DFT-LDA gives NiAs-type MoN (P63/mmc) (-1% uniaxial strain along [1-100]) a mean transverse normal strain of 0.253 %.